{"compound": "bare amorphous InGaZnO4", "system": "C atom (bonded to 3 H and N; C-N 1.47 Å) of intact adsorbed Sn(NMe2)4, coverage 0.86 per nm²", "method": "r2SCAN ΔSCF on r2SCAN+rVV10 geometries", "remark": "its lab check passed, but had no case like this; one small patch, and a learned potential made the glass", "C 1s core-level binding energy (CLBE, from the surface's pre-adsorption vacuum level, aligned to one measured peak) [eV]": 291.67}
{"compound": "bare, unpassivated (100) TiN", "system": "C atom (bonded to H, 2 C and Pt) of intact adsorbed Pt(MeCp)Me3, coverage 0.86 per nm²", "method": "r2SCAN ΔSCF on r2SCAN+rVV10 geometries", "remark": "its lab check passed, but had no case like this; partly dissociated, with a bond stretched by over 18%", "carbon 1s electron binding energy below the Fermi level after calibration against a single experimental peak [eV]": 284.38}
{"compound": "surface-hydroxylated m-ZrO2(-111) (4.5 OH_br/nm²)", "system": "C atom (bonded to O and 2 C, and to O of the surface) of intact adsorbed acetylacetone (enol), coverage 0.75 per nm²", "method": "PBEsol ΔSCF on r2SCAN+rVV10 geometries", "remark": "its lab check passed, but had no case like this; at best metastable, as a reacted form is lower; a bond of the surface opens", "C 1s core-level binding energy (CLBE, from the surface's pre-adsorption vacuum level, aligned to one measured peak) [eV]": 292.87}
{"compound": "bare amorphous Al2O3", "system": "C atom (in C2H6Al; bonded to 3 H and Al, and to Al of the surface) of reacted AlMe2Cl (split into C2H6Al (on Al and O) and Cl (on Al)), coverage 0.90 per nm²", "method": "PBEsol ΔSCF on r2SCAN+rVV10 geometries", "remark": "its lab check passed, but had no case like this; one small patch, and a learned potential made the glass; other products may be lower", "C 1s core-level binding energy (CLBE, from the surface's pre-adsorption vacuum level, aligned to one measured peak) [eV]": 290.56}
{"compound": "bare Ru(0001)", "system": "C atom (in CH3; bonded to 3 H, and to 3 Ru of the surface; one of 2 alike) of reacted AlMe3 (split into CH3Al (on Ru) and 2 × CH3 (on Ru)), coverage 0.99 per nm²", "method": "PBEsol ΔSCF on r2SCAN+rVV10 geometries", "remark": "its lab check passed, but had no case like this; other products may be lower", "carbon 1s electron binding energy below the Fermi level after calibration against a single experimental peak [eV]": 284.30}
{"compound": "gaseous 1-ethylcyclopentadiene (EtCpH)", "system": "C atom (bonded to H and 2 C; C-C 1.35 to 1.46 Å; the higher in binding energy of 2 such), isolated molecule", "method": "PBEsol ΔSCF on r2SCAN+rVV10 geometries", "vacuum-referenced C 1s core-level binding energy calibrated against one experimental peak [eV]": 290.16, "C 1s binding energy shift relative to C bonded to 4 H in gas-phase CH4 [eV]": -0.68}
{"compound": "O-covered Ir(111) (0.25 ML, fcc sites, 2×2)", "system": "C atom (in C2H5O; bonded to 2 H, O and C) of reacted Si(OEt)4 (split into C6H15O3Si (on Ir and O) and C2H5O (on Ir)), coverage 0.98 per nm²", "method": "r2SCAN ΔSCF on r2SCAN+rVV10 geometries", "remark": "its lab check passed, but had no case like this; other products may be lower", "carbon 1s electron binding energy below the Fermi level after calibration against a single experimental peak [eV]": 284.74}
{"compound": "α-cristobalite SiO2(101) with 4.9 Q³ silanols/nm²", "system": "C atom (in C6H18HfMgN3O; bonded to 3 H and N; one of 6 alike) of the adsorbed product of the step Mg-O-H* + Hf(NMe2)4 → Mg-O-Hf(NMe2)3* + HNMe2 (earlier: MgCp2 binds at O-H and loses Cp as CpH, then H2O replaces the grafted group's Cp with OH, releasing CpH), coverage 0.61 per nm²", "method": "HSE06 ΔSCF on r2SCAN+rVV10 geometries", "remark": "its lab check passed, but had no case like this; the product may have lower forms", "C 1s core-level binding energy (CLBE, from the surface's pre-adsorption vacuum level, aligned to one measured peak) [eV]": 291.48}
{"compound": "bare C54-TiSi2(001)", "system": "C atom (bonded to H and 2 C; 3.3 Å above the adsorbate-free surface's top heavy atom) of intact adsorbed pyridine, coverage 0.64 per nm²", "method": "RPBE ΔSCF on r2SCAN+rVV10 geometries", "remark": "its lab check passed, but had no case like this; the thin slab distorts; the surface is metastable, as it has a lower form", "carbon 1s electron binding energy below the Fermi level after calibration against a single experimental peak [eV]": 284.28}
{"compound": "Mo(110), with half a layer of O in threefold hollows (2×1)", "system": "C atom (bonded to 3 H and C; one of 4 alike) of intact adsorbed SiH3(NiPr2), coverage 0.89 per nm²", "method": "r2SCAN ΔSCF on r2SCAN+rVV10 geometries", "remark": "its lab check passed, but had no case like this; at best metastable, as a reacted form is lower; the hole is probably overscreened in this small cell", "carbon 1s electron binding energy below the Fermi level after calibration against a single experimental peak [eV]": 284.54}
{"compound": "gaseous hexafluoroacetylacetone (enol) (Hhfac)", "system": "C atom (bonded to O and 2 C; C-O 1.23 Å, C-C 1.43 to 1.54 Å), isolated molecule", "method": "r2SCAN ΔSCF on r2SCAN+rVV10 geometries", "vacuum-referenced C 1s core-level binding energy calibrated against one experimental peak [eV]": 294.47, "C 1s binding energy shift relative to C bonded to 4 H in gas-phase CH4 [eV]": 3.63, "initial-state term of ΔEB(C 1s) relative to C attached to 4 H in CH4 gas [eV]": 4.62, "screening term in ΔEB(C 1s) relative to C bound to 4 H in CH4(g) [eV]": -0.99}
{"compound": "bare, unpassivated (100) MgO", "system": "C atom (in C2H3O2; bonded to 3 H and C) of reacted acetic acid (split into C2H3O2 (on Mg) and H (on O)), coverage 0.71 per nm²", "method": "r2SCAN ΔSCF on r2SCAN+rVV10 geometries", "remark": "other products may be lower", "C 1s core-level binding energy (CLBE, from the surface's pre-adsorption vacuum level, aligned to one measured peak) [eV]": 289.85}
{"compound": "bare (0001) β-Si3N4", "system": "C atom (in C3H8N; bonded to 3 H and N) of the adsorbed product of the step Hf(NEtMe)4 → Hf(NEtMe)3* + NEtMe*, coverage 0.67 per nm²", "method": "HSE06 ΔSCF on r2SCAN+rVV10 geometries", "remark": "its lab check passed, but had no case like this; the surface is metastable, as it has a lower form; the product may have lower forms", "C 1s core-level binding energy (CLBE, from the surface's pre-adsorption vacuum level, aligned to one measured peak) [eV]": 290.41}
{"compound": "bare (111)-oriented copper surface", "system": "C atom (bonded to 3 H and N) of intact adsorbed MeNH2, coverage 1.14 per nm²", "method": "r2SCAN ΔSCF on r2SCAN+rVV10 geometries", "remark": "its lab check passed, but had no case like this", "carbon 1s electron binding energy below the Fermi level after calibration against a single experimental peak [eV]": 286.00}
{"compound": "monoclinic HfO2(-111) hydroxylated to 2.3 bridged and 2.3 terminal OH groups/nm²", "system": "C atom (bonded to 3 H and Si; one of 3 alike) of intact adsorbed SiMe3(OEt), coverage 0.76 per nm²", "method": "r2SCAN ΔSCF on r2SCAN+rVV10 geometries", "remark": "its lab check passed, but had no case like this", "C 1s core-level binding energy (CLBE, from the surface's pre-adsorption vacuum level, aligned to one measured peak) [eV]": 289.24}
{"compound": "(2×1)-reconstructed Si(100) surface with one Si–OH and one Si–H per dimer, all Si–OH on the same side of the row", "system": "C atom (in C2HF3O2; bonded to 2 O and C, and to Si of the surface) of reacted CF3COOH (inserted into a surface Si-Si bond), coverage 0.85 per nm²", "method": "PBEsol ΔSCF on r2SCAN+rVV10 geometries", "remark": "other products may be lower", "C 1s core-level binding energy (CLBE, from the surface's pre-adsorption vacuum level, aligned to one measured peak) [eV]": 292.25}
{"compound": "bare, unpassivated (110) RuAl", "system": "C atom (in C8H12Pt; bonded to H, 2 C and Pt) of reacted Pt(MeCp)Me3 (split into C8H12Pt (on Al and Ru), CH3 (on Al and Ru) and H (on Ru)), coverage 1.00 per nm²", "method": "r2SCAN ΔSCF on r2SCAN+rVV10 geometries", "remark": "its lab check passed, but had no case like this; other products may be lower", "carbon 1s electron binding energy below the Fermi level after calibration against a single experimental peak [eV]": 283.95}
{"compound": "gaseous hexafluorobutadiene (C4F6)", "system": "C atom (bonded to 2 C and F; one of 2 alike), isolated molecule", "method": "r2SCAN ΔSCF on r2SCAN+rVV10 geometries", "vacuum-referenced C 1s core-level binding energy calibrated against one experimental peak [eV]": 294.16, "C 1s binding energy shift relative to C bonded to 4 H in gas-phase CH4 [eV]": 3.32, "initial-state term of ΔEB(C 1s) relative to C attached to 4 H in CH4 gas [eV]": 4.12, "screening term in ΔEB(C 1s) relative to C bound to 4 H in CH4(g) [eV]": -0.80}
{"compound": "gaseous dicarbonyl(cyclopentadienyl)(ethyl)ruthenium (RuCpEt(CO)2)", "system": "C atom (bonded to 3 H and C), isolated molecule", "method": "HSE06 ΔSCF on r2SCAN+rVV10 geometries", "remark": "its lab check passed, but lacked some of these elements", "vacuum-referenced C 1s core-level binding energy calibrated against one experimental peak [eV]": 290.10, "C 1s binding energy shift relative to C bonded to 4 H in gas-phase CH4 [eV]": -0.74}
{"compound": "gaseous bis(ethylcyclopentadienyl)ruthenium (Ru(EtCp)2)", "system": "C atom (bonded to 3 H and C; one of 2 alike), isolated molecule", "method": "PBEsol ΔSCF on r2SCAN+rVV10 geometries", "remark": "its lab check passed, but lacked some of these elements", "vacuum-referenced C 1s core-level binding energy calibrated against one experimental peak [eV]": 290.27, "C 1s binding energy shift relative to C bonded to 4 H in gas-phase CH4 [eV]": -0.57}
{"compound": "gaseous 2,3-dimethyl-1,3-butadiene (dmbd)", "system": "C atom (bonded to 3 C; one of 2 alike), isolated molecule", "method": "RPBE ΔSCF on r2SCAN+rVV10 geometries", "vacuum-referenced C 1s core-level binding energy calibrated against one experimental peak [eV]": 290.55, "C 1s binding energy shift relative to C bonded to 4 H in gas-phase CH4 [eV]": -0.29}
{"compound": "gaseous hexane", "system": "C atom (bonded to 2 H and 2 C; the higher in binding energy of 2 such; one of 2 alike), isolated molecule", "method": "RPBE ΔSCF on r2SCAN+rVV10 geometries", "vacuum-referenced C 1s core-level binding energy calibrated against one experimental peak [eV]": 290.37, "C 1s binding energy shift relative to C bonded to 4 H in gas-phase CH4 [eV]": -0.47}
{"compound": "bare (110)-oriented tungsten surface", "system": "C atom (in C6H17N3Si; bonded to 2 H and N, and to 3 W of the surface) of reacted SiH(NMe2)3 (split into C6H18N3Si (on W) and H (on W)), coverage 0.88 per nm²", "method": "PBEsol ΔSCF on r2SCAN+rVV10 geometries", "remark": "its lab check passed, but had no case like this; other products may be lower", "carbon 1s electron binding energy below the Fermi level after calibration against a single experimental peak [eV]": 285.50}
{"compound": "bare (010) surface of NiSi (space group Pnma, b < a and b < c)", "system": "C atom (bonded to O, and to Ni of the surface) of intact adsorbed CO, coverage 0.89 per nm²", "method": "RPBE ΔSCF on r2SCAN+rVV10 geometries", "remark": "its lab check passed, but had no case like this; the thin slab distorts; the surface is metastable, as it has a lower form", "carbon 1s electron binding energy below the Fermi level after calibration against a single experimental peak [eV]": 286.02}
{"compound": "bare rutile-phase TiO2 (110) substrate", "system": "C atom (in C2H6N; bonded to 3 H and N; one of 2 alike) of the adsorbed product of the step Hf(NMe2)4 → Hf(NMe2)3* + NMe2*, coverage 0.87 per nm²", "method": "PBEsol ΔSCF on r2SCAN+rVV10 geometries", "remark": "its lab check passed, but had no case like this; the product may have lower forms", "C 1s core-level binding energy (CLBE, from the surface's pre-adsorption vacuum level, aligned to one measured peak) [eV]": 291.15}